| Crystal | Case | Method | Remark | Result |
|---|---|---|---|---|
| gaseous ZnMe(NEtMe)⁺ | doublet, cation of: (ethylmethylamido)(methyl)zinc | ωB97X-D3(BJ) | - | ZPE 3.942 eV |
| aqueous oxidation of the Si-Si bond of SiH2-SiH2 in the ring SiH2(SiH2)3 (a cluster model of amorphous silicon) by peracetic acid | multistep oxidation in 1 M etchant with 3 extra explicit solvent waters | ωB97M-V/SMD//B3LYP-D4 | this method missed its lab check | relative Gibbs energy of the pre-reactive complex (25 °C, separated reactants as zero) 25.4 kJ/mol; Gibbs energy change on forming the intermediate (bond not yet broken) from the isolated reactants at 25 °C 81.0 kJ/mol; ΔG‡ of TS2 measured from the separated reactants at 25 °C (Si–O formation with Si–Si and O–O scission and 2 H transfers) 93.6 kJ/mol; relative Gibbs energy of the post-reaction complex (25 °C, separated reactants as zero) -504.8 kJ/mol |
| I41/amd TiO₂ (anatase) as a freestanding (101) slab 4 cation layers thick | 2×1 slab, 2 NH replacing as many O per surface per 39 Å² cell | r²SCAN+rVV10 | the same calculation in HSE06 missed its lab check; sensitive to the arrangement of H; the k-mesh can miss a band edge | ionization energy from the bulk VBM averaged over both surfaces 6.45 eV |
| bare Cu(111) | RuO4 adsorbed on a full inhibitor layer of methanethiol (bound by MeSH → CH3S* + ½ H2; 6.1 per nm²), less one molecule per cell,, 1.48 nm² cell | rev-vdW-DF2//r²SCAN+rVV10 | not checked against measurements; the inhibitors move aside, over an unknown barrier | non-dissociative adsorption energy (negative if bound) -2.25 eV |
| gas-phase reaction cymene → cyclo[C(C(CH3)2)CHCHC(CH3)CHCH] + H | cymene: p-cymene | r²SCAN+rVV10//PBE0-D3(BJ) | not checked against measurements | ΔH_rxn at 298 K 332.5 kJ/mol |
| CH₃CCH on Ru(0001) | - | rev-vdW-DF2 | - | ΔZPE_ads 0.02 eV; Bader charge on the adsorbate (net) -0.61 e; work function change upon adsorption at one adsorbate per 1.02 nm² -0.59 eV; wavenumber of the stiffest harmonic adsorbate mode 3008 1/cm |
| clean c-TaN(100) with a distorted structure | C atom (in C3H5O2; bonded to 2 H and 2 C) of reacted EtCOOH (split into C3H5O2 (on Ta) and H (on Ta)), areal coverage of 0.65 per square nanometer | r²SCAN on r²SCAN+rVV10 geometries | the thin slab distorts; the surface is metastable, as it has a lower form; other products may be lower | Bader effective charge of carbon in the ground state 0.01 e |
| the aqueous cleavage of the Si-O bond of Si(OH)3-OSi(OH)3 (a cluster model of SiO2) by acid hydrolysis with H3O⁺ | 2 further explicit waters, etchant at 1 mol/L, associative path | ωB97M-V/SMD//B3LYP-D4 | this method missed its lab check; probably too high, as the hydronium must stay beside the bond | relative Gibbs energy of the pre-reactive complex (25 °C, separated reactants as zero) 20.0 kJ/mol; ΔG(separated reactants → intermediate adduct) at 25 °C 77.7 kJ/mol; G(TS2) − G(separated reactants) for Si–O bond breaking with H transfer at 25 °C 82.2 kJ/mol; relative Gibbs energy of the post-reaction complex (25 °C, separated reactants as zero) 39.7 kJ/mol |
| low-density non-crystalline InGaZnO₄ (mass density 5.24 g/cm³) | O atom (bonded to 1 Ga and 3 Zn; 3.20 Å from the defect) at an O vacancy holding one H (charge -1; as H on metal; the missing O was bonded to 1 In and 2 Zn; nearest metals In at 1.7 Å, Zn at 1.8 Å, Zn at 1.9 Å, Zn at 2.5 Å and Zn at 3.2 Å) | DFT-r2SCAN | such values missed their lab check; a learned potential made the glass; metals trap two of the electrons, and in HSE06 such forms are almost never as stable as charge +1 | ¹⁷O quadrupole coupling constant (C_Q) -2.72 MHz; EFG asymmetry parameter η 0.57 |
| wurtzite ZnO with 25% Na and 25% Ga on the cation sublattice | stress-free, single Zn₂₄Na₁₂Ga₁₂O₄₈ special quasirandom structure, collective polarization reversal through the hexagonal-BN-like intermediate | r²SCAN+rVV10 | not checked against measurements | energy barrier for polarization reversal 51.0 meV per formula unit; ΔE between final and initial polarization states, E_final − E_initial, with dopants kept on their original sites -3.4 meV per formula unit; half the switched polarization along c 78.5 μC/cm² |
| unsupported (100) nanosheet comprising 6 cationic layers of antipolar Pbca-HfO₂ | planes indexed using lattice constants 10.0, 5.2, 5.0 Å, after adsorption of 4 H₂O on each face of the 26 Å² cell | r²SCAN on r²SCAN+rVV10 geometries | the same calculation in r2SCAN+rVV10 missed its lab check | surface energy σ (mean of both faces, relative to the crystal and free H2O at 0 K) -0.91 J m-2; average adsorption energy E_ads per H₂O molecule, referenced to the clean slab (negative if favourable) -1.238 eV |
| gas-phase reaction InEt2(hmds) + H2O → InEt2(OH) + SiMe3(NHSiMe3) | hmds: bis(trimethylsilyl)amido | ωB97M-V//PBE0-D3(BJ) | not checked against measurements | heat of reaction at 298 K (ΔH, negative if exothermic) 2.3 kJ/mol; Δ_rG (298 K, 1 bar) -13 kJ/mol; Δ_rG (500 K, 1 bar) -26 kJ/mol; Δ_rG (700 K, 1 bar) -39 kJ/mol |
| α-alumina | antimony-on-aluminum substitution, net magnetization 0 μB (q = +2), 1 μB (q = +1) | DD-r²SCAN | one charge is never the lowest (negative U); such values missed their lab check | lattice relaxation energy in charge state +2, starting from the relaxed structure of charge state +1 2.04 eV; S (q = +2, from the q = +1 geometry) 35; effective phonon frequency ħΩ for charge state +2 in the +2/+1 configuration coordinate diagram 52 meV; lattice relaxation energy in charge state +1, starting from the relaxed structure of charge state +2 2.18 eV; S (q = +1, from the q = +2 geometry) 37; effective phonon frequency ħΩ for charge state +1 in the +2/+1 configuration coordinate diagram 53 meV |
| beta-silicon nitride | oxygen-oxygen pair (O_N–Oᵢ), charge 0, spin 1/2, on the N site with 3 Si at a mean 1.73 Å, about Cs symmetry, nucleus: N with 3 Si at 1.74 Å, 2.63 Å from the atom with the most spin | PBEsol on HSE06 geometries | - | ¹⁴N Fermi contact hyperfine constant 0.25 MHz; nitrogen-14 anisotropic hyperfine parameter (A∥ − a)/2 1.26 MHz; ¹⁴N nuclear quadrupole coupling constant -2.42 MHz; Voronoi spin population of the atom 0.021 electrons |
| aqueous [Hf(C₂H₄NO₂)₂(OH)₂(H₂O)] complex | pentagonal bipyramidal, singlet, ligand bound by 2 amine N and 2 carboxyl O; ligand, in any protonation state: glycinate | ωB97M-V/SMD//B3LYP-D4 with no outer waters | - | smallest Hf–O_carboxyl WBI 0.45; largest hafnium–carboxyl oxygen Wiberg bond order 0.49; lowest Wiberg bond order from Hf to the ligand's amine N 0.35; highest Wiberg bond order from Hf to the ligand's amine N 0.39; Hf–OH Wiberg bond index (min) 0.83; Hf–OH Wiberg bond order (highest value) 0.84 |
| diamond cubic silicon | hafnium interstitial, most stable configuration on the diffusion path | DFT-PBEsol | the same calculation in r2SCAN missed its lab check | relaxation volume in charge state 0 9.4 Å³ |